Calculated properties

r2SCAN with HSE06 band edges run on wurtzite GaP (P63mc), Ga on P's site, in the growth that favours it most finished: formation energy with Fermi level at valence band top (charge +1) = 1.61 eV, formation energy with Fermi level at valence band top (charge 0) = 1.92 eV, formation energy with Fermi level at valence band top (charge -1) = 2.62 eV, formation energy with Fermi level at valence band top (charge -2) = 3.82 eV
HSE06 hybrid DFT run on CaAl2Ge2O8 (P-3, no. 147), (10-10) slab, terminated by a half-occupied layer of CaO2 over AlGeO, from the bulk band edges finished: electron affinity = 2.4 eV
r2SCAN meta-GGA run on TiW7 (P4/mmm, no. 123), (101) slab, terminated by a half-occupied layer of TiW over 2 W finished: mean surface energy = 3.75 J/m², mean tensile surface stress averaged over directions = 2.3 N/m
HSE06 hybrid DFT run on Cd0.257Zn0.743Te (F-43m, no. 216), random substitutional alloy finished: computed band gap with spin-orbit coupling = 1.80 eV, computed gap bowing = 0.30 eV
r2SCAN with HSE06 band edges run on defect chalcopyrite zinc thiogallate, Zn_Ga, on the 2b lattice site at 0, 0, 0.5 (remark: further charges may be stable) finished: zero phonon line (electron capture at charge 0) = 2.80 eV, relaxation energy (electron capture at charge 0) = 0.51 eV, mean phonon energy (electron capture at charge 0) = 24 meV, lower bound on the Huang Rhys factor (electron capture at charge 0) = 21.0, classical barrier to nonradiative capture (electron capture at charge 0) = 2.55 eV, emission peak if radiative (electron capture at charge 0) = 2.29 eV
HSE06 hybrid DFT run on FrSc(SeO4)2 (P-3, no. 147), F_O, 2d position, fractional coordinates 1/3, 2/3, 0.13 finished: transition level above valence band (+1/-1) = 3.00 eV, transition level below conduction band (+1/-1) = 3.22 eV
r2SCAN+rVV10 run on BaCa3Pd (I4mm, no. 107) finished: magnetisation = 0.023 T, spin polarisation at Fermi level = -10 %
r2SCAN meta-GGA run on melilite-type Pr2Be2GeO7, (201) slab, terminated by a half-occupied layer of O over a half-occupied layer of O and O finished: surface energy = 1.2 J/m2
HSE06 hybrid DFT run on ordered In1.5Al0.5O3 (R-3, no. 148), (10-11) slab, terminated by a half-occupied layer of In over O and InO2, from the bulk band edges finished: electron affinity = 4.1 eV
r2SCAN meta-GGA run on Al8Ge (I4/mmm, no. 139), (301) slab, terminated by Al8Ge over Al8Ge finished: surface energy = 0.8 J/m2
r2SCAN meta-GGA run on Sr3GeN3 (R-3, no. 148), (10-11) slab, terminated by Sr over N finished: surface energy = 1.0 J/m2
r2SCAN meta-GGA run on C14 WBe2 (P6_3/mmc, no. 194), (10-10) slab, terminated by a half-occupied layer of Be over 2 Be and 2 Be and, on the other side, terminated by a half-occupied layer of Be over W2Be finished: mean surface energy = 3.52 J/m², mean tensile surface stress averaged over directions = 2.4 N/m